Computed values

crystal & symmetry & case & method & remark & result \\
\hline
hexagonal Pd2CuBi & P-6m2, #187 & - & PET-MAD-S 1.6 (machine-learned potential) & - & lowest optical phonon frequency at Γ (imaginary shown as negative) 111.5 cm-1 \\
rhombohedral Ga4TeSe2S & R3m, #160 & - & PET-MAD-S 1.6+D3(BJ) (machine-learned potential) & - & atomic volume 25 Å³/atom \\
CuInO2 & P4mm & - & PBE+D3 & doubtful & average electron speed at the Fermi level 5.729 10⁵ m/s \\
trigonal TaMo3S4Se4 & P3m1, #156 & - & PET-MAD-S 1.6 (machine-learned potential) & doubtful: it includes the strain energy of another functional's geometry & E_form -0.9 eV/atom \\
cubic Ni4TiGeO8 & F-43m, #216 & +2.25% (111) biaxial strain, out-of-plane dimension fixed & GGA-PBE & - & net magnetic moment μ 0.6 μB/atom \\
InAl3O6 & R-3 & - & r²SCAN & - & calculated direct band gap 4.699 eV \\
trigonal In5AlP4As2 & P3m1, #156 & - & MACE-MPA-0 (machine-learned potential) & - & elastic modulus C44 24.28 GPa; Hill-averaged Poisson ratio 0.313; HV (empirical estimate) 4.095 GPa; aggregate compressional wave velocity VP 4.672 km/s; transverse wave speed cT in a polycrystalline solid 2.438 km/s; elastic-constant Debye temperature TD 272.3 K \\
NiAl7 & I4/mmm & +1.2% biaxial strain in the (001) plane & MEAM (force field) & without LO-TO splitting & highest phonon wavenumber at q = 0 (without LO–TO splitting) 385 cm-1 \\
monoclinic RuV2NbO8 & C2/m, #12 & - & PET-OMat-S (machine-learned potential) & without LO-TO splitting & highest phonon wavenumber at q = 0 (without LO–TO splitting) 688 cm-1 \\
monoclinic Cd4Hg4S7Se & Pm, #6 & - & SevenNet-0 (machine-learned potential) & - & B0 49 GPa \\
Ge2Au2Te5 & P-3m1 & -2.4% uniaxial strain along [1-100], other dimensions held & DFT-LDA & doubtful & DOS within ~0.2 eV of EF 0.384 states/eV per atom \\
low quartz (SiO2) & - & (0001) plane strained biaxially by -0.5% & non-SCC DFTB (tight binding) & - & strain energy per atom 0.156 meV atom⁻¹; average in-plane stress (tensile positive) -0.390 GPa \\
TaNbP2 & Cm & - & r²SCAN & - & DOS within ~0.4 eV of EF 0.198 states/eV per atom \\
WMoSe4 & Pmmn & -3% uniaxial strain along [001] & PET-OMAD-S+D3(BJ) (machine-learned potential) & without LO-TO splitting & highest phonon wavenumber at q = 0 (without LO–TO splitting) 352 cm-1 \\
Ti4IrNi3 & P4/mmm & - & GGA-PBE & - & calculated electronic band gap 0.0 eV \\
trigonal MgZnO2 & P3m1, #156 & - & PBE+D3(BJ) & - & E_form -2.1 eV/atom \\